First-principles data

| Compound | Space group | Case | Theory | Remark | Calculated band gap [eV] | observed |
|---|---|---|---|---|---|---|
| Ta2WMo2S10 | Cm | 2D slab, 2 layers | HISS | - | 0.00 | - |
| Sr2Ag6In | P-3m1 | - | r2SCAN+SOC | - | 0.00 | - |
| orthorhombic NiGe (110) surface | Pnma | 7.2 Å film | r²SCAN | - | 0.00 | - |
| YGa3Al2 | P-3m1 | - | WC | - | 0.00 | - |
| TiS | P-6m2 | - | PBEsol | - | 0.00 | - |
| Ti2Si (10-10) surface | P63/mmc | 3.8 Å film | LDA | - | 0.00 | - |
| YWN3 | C2/c | - | optB88-vdW | - | 2.31 | - |
| AmCl3 (0001) surface | P63/m | 4.1 Å film | HSE06 | doubtful | 2.66 | - |
| Cd5ZnSe6 | P31m | - | r²SCAN | - | 1.16 | - |
| D019 Ti3Sn | P63/mmc | - | HSE06 | - | 0.00 | - |
| ZnHgSe2 | Cm | - | r²SCAN | - | 0.40 | - |
| Sc2FeIn | P4/mmm | - | WC | - | 0.00 | - |
| Ag6Al | I4/mmm | - | HSE06 | - | 0.00 | - |
| Ca2YGa6 | P6/mmm | - | HSE06 | - | 0.00 | - |
| BaIrPtO6 | P312 | - | LDA | - | 0.00 | - |
| Pt2In3 | - | thin film exposing the (0001) face, about 11 Å thick, with Zn for the outermost In | PBEsol | - | 0.00 | - |
| Ir3Pt | R-3m | - | HSE03 | - | 0.00 | - |
| Nb2AgAuIn2 | Amm2 | - | r2SCAN+SOC | - | 0.00 | - |
| Ni3Al | Pmmn | - | HSE06 | - | 0.00 | Ni3Al (phase not stated): band gap 0 eV (metallic, no gap) |
| Ag2Sn | - | thin film exposing the (100) face, about 7 Å thick, with Zr for the outermost Sn | HISS | - | 0.00 | - |
| Sr2ZnO2I2 | I4/mmm | - | LDA | - | 1.41 | - |
| BaMnFeAs2 | I-4m2 | - | HSE03 | - | 0.00 | - |
| B1 InSe (001) surface | - | 11.6 Å film | HSE06 | - | 0.00 | bulk InSe (hexagonal): band gap 1.32 eV (30 K) |
| Cs2InBr5 | P4/mmm | - | HSE06 | - | 3.07 | - |